- NbIr (P2_1/m, monoclinic): PBEsol+DMFT largest lasting moment of a d shell in the paramagnet 0.088 μB, largest instantaneous moment of a d shell 1.712 μB, mass enhancement of the quasiparticles 1.065
- triiron silicide (Fm-3m, cubic): PBEsol+DMFT largest lasting moment of a d shell in the paramagnet 2.305 μB, largest instantaneous moment of a d shell 2.580 μB
- FeCo2Ni(11-20) slab (R3m, rhombohedral), t_film = 3.7 Å: PBEsol+DMFT largest lasting moment of a d shell in the paramagnet 2.649 μB, largest instantaneous moment of a d shell 2.839 μB
- CrNi4(001) slab (I4/m, tetragonal), t_film = 6.9 Å: PBEsol+DMFT largest lasting moment of a d shell in the paramagnet 4.480 μB, largest instantaneous moment of a d shell 4.546 μB